DFT results

compound, symmetry, method, V/N [Å3/atom]
Pt3V2, I4/mmm, MACE-MPA-0 (machine-learned potential), 14.6